crystal; space group; method; result
AcAlMoO6; P312, #149; r2SCAN+SOC; r²SCAN bandgap including SOC 2.43 eV
PbNbVO6; P3, #143; r2SCAN+SOC; r²SCAN bandgap including SOC 2.04 eV
Rb2Mg3NpF12; R-3m; r²SCAN; "abs(m_spin) on Np (SOC) 2.52 μB; total m_s (with SOC) 2.87 μB per formula unit"
Rb3NiPu2O9; P-3m1; HSE06; theoretical minimum direct band gap 0.48 eV
La4GaSe2S; P2/m, #10; r2SCAN+rVV10; "interband contribution to ε_2 at 0.5 eV 22; interband contribution to ε_2 at 0.75 eV 23; interband contribution to ε_2 at 1 eV 21; interband contribution to ε_2 at 1.25 eV 16; interband contribution to ε_2 at 1.5 eV 11; interband contribution to ε_2 at 2 eV 6.0"
K2Pd3PtSe6; R-3m; r2SCAN+rVV10; atomic volume 24.7 A^3/atom
KPbPaS4; Imma, #74; r2SCAN+rVV10; "shortest Pa–S bond length 2.57 Å; shortest Pb–S bond length 2.95 Å; shortest K–S bond length 2.97 Å"
YCo4Zn; F-43m, #216; r²SCAN; "ε′(633 nm) -9.4; imaginary part of the dielectric function at 633 nm 19"
Rb3TaTe2S2; Fmm2, #42; r2SCAN+rVV10; atomic volume 37.6 A^3/atom
Tb3ReO7; Amm2; r²SCAN; "shortest Re–O bond length 1.89 Å; shortest Tb–O bond length 2.22 Å"
SrCuN; Pnma; HSE06; theoretical band gap E_g 1.15 eV
Zr9VO20; P1, #1; r2SCAN+U; "V_zz(V) 5.02 ×10²¹ V/m²; EFG asymmetry parameter η at the V site 0.56; V quadrupolar coupling constant C_Q (absolute value) 6.31 MHz; highest-frequency V NQR line 1.31 MHz"
Er5Pt3; P63/mcm, #193; r²SCAN; worst-axis resistivity scaling figure of merit ρ_0 × λ 27.3 ×10⁻¹⁶ Ω m²
La2NiGa; P21/m, #11; r²SCAN; "R(450 nm) 54 %; R(550 nm) 54 %; R(633 nm) 54 %; R(650 nm) 54 %"
CrV3S6; P6322; r²SCAN; "average QTAIM charge of Cr 1.36 e; average QTAIM charge of V 1.43 e; average QTAIM charge of S -0.94 e"
Ca3TeO6 (tricalcium tellurate); R-3, #148; HSE06; theoretical band gap E_g 5.45 eV
Zn2Ga5Al4; P-1, #2; r²SCAN; "rigidity modulus 6.4 GPa; Young's modulus of elasticity 18.8 GPa; ν 0.46; ρ 5.43 g cm⁻³; bulk modulus B 70.7 GPa; elastic anisotropy (universal index) 6.5"
ZrNiAl-type ErAgSn; -; r²SCAN; electronic DOS at the Fermi energy 0.13 per eV per atom
Na2ZnTi3O8; R3m, #160; HSE06; "theoretical minimum direct band gap 4.25 eV; theoretical E_g (with SOC) 4.24 eV"
Cu2SF; Imma, #74; r²SCAN; "λ at the reflectance dip 420 nm; dip reflectance 8 %"
Ag2Mg3Cl8; C2/m, #12; HSE06; "theoretical minimum direct band gap 4.62 eV; theoretical E_g (with SOC) 4.58 eV"
Ca2Mn12P7; P-6, #174; r²SCAN; atomic volume 14.5 A^3/atom
SrBe(OH)4; I41/acd, #142; HSE06; theoretical band gap E_g 6.18 eV
MgTe2F10; Ibam; HSE06; "theoretical minimum direct band gap 6.94 eV; theoretical E_g (with SOC) 6.62 eV; theoretical direct band gap with SOC 6.86 eV"
LaYCo; Cm, #8; r²SCAN; "elastic stiffness constant C11 49.2 GPa; elastic stiffness constant C12 25.0 GPa; elastic stiffness constant C13 27.6 GPa; elastic stiffness constant C22 72.5 GPa; elastic stiffness constant C23 21.2 GPa; elastic stiffness constant C33 79.1 GPa"
C5H6N10O; P-1, #2; HSE06; theoretical band gap E_g 3.24 eV
Nb3RuB7; Cmcm, #63; r²SCAN; "V_zz(Ru) -3.59 ×10²¹ V/m²; EFG asymmetry parameter η at the Ru site 0.89; Ru quadrupolar coupling constant C_Q (absolute value) 40.0 MHz; highest-frequency Ru NQR line 10.8 MHz"
K2NpSnBr8; P2/m; r2SCAN+U; "normalized first moment of the occupied Sn 5s projected density of states about the VBM -5.02 eV; Sn 5p orbital occupancy per atom 1.4; Br 4p orbital occupancy per atom 5.4; normalized first moment of the occupied Br 4p projected density of states about the VBM -2.19 eV"
Ca3Pd7Cu2; R-3m, #166; r²SCAN; "spectral extent of optical hyperbolicity 0.00 eV; mean imaginary part of the interband dielectric function from 800 to 2500 nm 36"
ZrNi6Ga; P4/mmm, #123; r²SCAN; "net magnetization 0.057 T; spin polarization at the Fermi level -72 %"
YPd2Sn2; P4/nmm, #129; r²SCAN; incompressibility 104 GPa
Nb6FeSn; Pm-3, #200; r²SCAN; incompressibility 171 GPa